Computed values

| Crystal | Symmetry | Case | Method | Remark | Result | measured |
|---|---|---|---|---|---|---|
| Fe5Pd | P-3m1 | - | r2SCAN | not the ground state; doubtful: it includes the strain energy of another functional's geometry | energy of formation 0.1 eV/atom | - |
| SrCeH6 | R-3m | +2.25% shear strain between [0001] and [1-100] | PBEsol | - | mean distance to the nearest neighbour 2.119 Å; shortest distance from Ce to its first shell of neighbours 2.242 Å; longest distance from Ce to its first shell of neighbours 2.469 Å | - |
| cubic rubidium lead iodide | Pm-3m, cubic | - | SCAN | - | mean electron mass 0.17 m_e | - |
| WO3 (tungsten trioxide) | P-421m, tetragonal | - | PBE0@PBE | - | calculated smallest direct gap 3.385 eV | WO3 (P21/c): smallest direct gap 3.5 eV (direct optical gap, photoelectrochemical) |
| ordered W0.5Mo0.5Si2 | Cmme, orthorhombic | - | rVV10 | - | density of states within about 0.4 eV of the Fermi level 0.123 states/eV per atom | - |
| Sc2InAlO6 | P-6m2, hexagonal | - | r2SCAN | - | energy of formation -3.1 eV/atom | - |
| Co4C2AsCl | P-6m2, hexagonal | - | r2SCAN | - | density of states within about 0.2 eV of the Fermi level 0.398 states/eV per atom | - |
| Ga4TeSe2S | P3m1 | -4.5% biaxial strain in the (0001) plane | PET-MAD-S 1.6+D3(BJ) (machine-learned potential) | - | volume 23 Å³/atom | - |
| PdSb | F-43m | - | LAK | - | energy of formation -0.1 eV/atom | - |
| WMoS3Se | - | two-dimensional crystal | HSE06 | doubtful | electron affinity 4.1 eV | - |
| InAl5P6 | Cm, monoclinic | - | r2SCAN | - | density 2.825 g/cm³; mean distance to the nearest neighbour 2.378 Å; lattice constant a 20.38 Å; lattice constant b 3.922 Å; lattice constant c 6.793 Å; β of the conventional cell 109.5 ° | - |
| CdBeSSe | R3m, rhombohedral | - | PET-OMat-S (machine-learned potential) | - | bulk modulus 57 GPa | - |